Q: What does DFT (r2SCAN) give for an O atom (bonded to 2 Ga and 1 Zn; 3.07 Å from the defect) at interstitial H (charge -1; as H on metal; nearest metals Zn at 1.7 Å, Zn at 1.8 Å, Ga at 2.5 Å, Zn at 3.1 Å and Ga at 3.3 Å) in non-crystalline Ga-Zn oxide of metal composition Ga:Zn = 1:1 (remark: such values missed their lab check; a learned potential made the glass; usually not the lowest form at this charge)?
A: The quadrupole coupling C_Q of ¹⁷O is 5.53 MHz and the field-gradient asymmetry η is 0.64.

Task: estimate the r²SCAN with semicore states result for an O atom (bonded to 2 Ga and 1 Zn at 1.83 to 2.00 Å) in a-InGaZnO4 model prepared by cooling at 270 K/ps (no defects, quench #1) (remark: such values missed their lab check; a learned potential made the glass; the sign means little, as η is near 1).
Answer: quadrupole coupling C_Q of ¹⁷O -5.66 MHz

Task: estimate the DFT (r2SCAN) result for an O atom (bonded to 1 In, 1 Ga and 1 Zn; 3.93 Å from the defect) at interstitial H (charge +1; as a hydroxyl; nearest metals Zn at 2.4 Å, Ga at 2.5 Å, Zn at 2.6 Å, Zn at 2.8 Å and Zn at 2.9 Å) in amorphous In-Ga-Zn oxide (In:Ga:Zn = 1:3:6) (remark: such values missed their lab check; a learned potential made the glass; the sign means little, as η is near 1).
Answer: quadrupole coupling C_Q of ¹⁷O 4.79 MHz and field-gradient asymmetry η 0.97

Task: estimate the DFT (r2SCAN) result for an O atom (bonded to 3 Ga; 3.97 Å from the defect) at interstitial H (charge +1; as a hydroxyl; nearest metals Ga at 2.5 Å, Ga at 2.6 Å, Ga at 2.6 Å, Ga at 3.2 Å and Ga at 3.3 Å) in amorphous form of Ga2O3 (remark: such values missed their lab check; a learned potential made the glass).
Answer: quadrupole coupling C_Q of ¹⁷O 5.94 MHz and field-gradient asymmetry η 0.32

Task: estimate the LAK on r²SCAN geometries result for an O atom (bonded to 1 Ga and 3 Zn; 3.27 Å from the defect) at an O vacancy (charge 0; the missing O was bonded to 4 Zn; nearest metals Zn at 1.5 Å, Zn at 1.5 Å, Zn at 1.8 Å, Ga at 2.9 Å and Zn at 3.0 Å) in non-crystalline Ga-Zn oxide of metal composition Ga:Zn = 1:2 (remark: such values missed their lab check; a learned potential made the glass; the sign means little, as η is near 1).
Answer: quadrupole coupling C_Q of ¹⁷O 3.10 MHz

Q: What does LAK on r²SCAN geometries give for an O atom (bonded to 3 Ga; 2.36 Å from the defect) at an O vacancy (charge 0; the missing O was bonded to 1 In and 3 Ga; nearest metals In at 1.8 Å, Ga at 2.0 Å, Ga at 2.3 Å, Ga at 2.3 Å and Zn at 3.5 Å) in amorphous In-Ga-Zn-O (In:Ga:Zn = 2:3:1) (remark: such values missed their lab check; a learned potential made the glass)?
A: The quadrupole coupling C_Q of ¹⁷O is 5.61 MHz.

Task: estimate the LAK on r²SCAN geometries result for an O atom (bonded to 2 In, 1 Ga and 1 Zn; 3.09 Å from the defect) at interstitial H (charge -1; as H on metal; nearest metals Ga at 1.8 Å, In at 1.8 Å, Zn at 2.9 Å, In at 3.0 Å and In at 3.3 Å) in amorphous In-Ga-Zn-O (In:Ga:Zn = 3:1:2) (remark: such values missed their lab check; a learned potential made the glass; usually not the lowest form at this charge).
Answer: quadrupole coupling C_Q of ¹⁷O -1.41 MHz

Q: What does LAK on r²SCAN geometries give for an O atom (bonded to 3 In and 1 Ga; 2.94 Å from the defect) at an O vacancy holding two H (charge +2; as one H on metal and a hydroxyl; the missing O was bonded to 3 In; nearest metals In at 2.0 Å, In at 2.2 Å, In at 2.2 Å, Ga at 3.0 Å and Zn at 3.1 Å) in amorphous In-Ga-Zn oxide (In:Ga:Zn = 4:2:3) (remark: such values missed their lab check; a learned potential made the glass)?
A: The quadrupole coupling C_Q of ¹⁷O is 2.36 MHz.

Task: estimate the LAK on r²SCAN geometries result for an O atom (bonded to 1 In, 1 Ga and 1 Zn; 3.19 Å from the defect) at an O vacancy (charge +2; the missing O was bonded to 1 In and 2 Ga; nearest metals In at 2.2 Å, Ga at 3.0 Å, Ga at 3.0 Å, Zn at 3.1 Å and Ga at 3.4 Å) in amorphous In-Ga-Zn-O (In:Ga:Zn = 1:1:2) (remark: such values missed their lab check; a learned potential made the glass).
Answer: quadrupole coupling C_Q of ¹⁷O 5.54 MHz

Q: What does DFT (r2SCAN) give for an O atom (neighbours Zn at 2.00 Å (which has 5 O), In at 2.03 Å (5 O), In at 2.05 Å (4 O); 2.31 Å from the defect) at an O vacancy (charge +2; the missing O was bonded to 2 In and 2 Zn; nearest metals In at 2.1 Å, Zn at 2.6 Å, Zn at 2.6 Å, In at 2.7 Å and Zn at 3.2 Å) in non-crystalline In-Zn oxide of metal composition In:Zn = 1:3 (remark: such values missed their lab check; a learned potential made the glass; includes a lasting rearrangement of the glass)?
A: The quadrupole coupling C_Q of ¹⁷O is 2.57 MHz and the field-gradient asymmetry η is 0.66.

Q: What does HSE06 on r²SCAN geometries give for an O atom (bonded to 3 In and 1 Zn at 1.94 to 2.27 Å) in amorphous In-Ga-Zn-O (In:Ga:Zn = 4:1:1) (no defects, quench #4) (remark: such values missed their lab check; a learned potential made the glass)?
A: The quadrupole coupling C_Q of ¹⁷O is 2.30 MHz.

Q: What does HSE06 on r²SCAN geometries give for an O atom (bonded to 1 In and 2 Ga; 3.13 Å from the defect) at an O vacancy (charge 0; the missing O was bonded to 1 In and 2 Ga; nearest metals Ga at 1.4 Å, Ga at 2.0 Å, In at 2.1 Å, Ga at 3.4 Å and Ga at 3.4 Å) in amorphous In-Ga oxide (In:Ga = 1:2) (remark: such values missed their lab check; a learned potential made the glass)?
A: The quadrupole coupling C_Q of ¹⁷O is 6.05 MHz.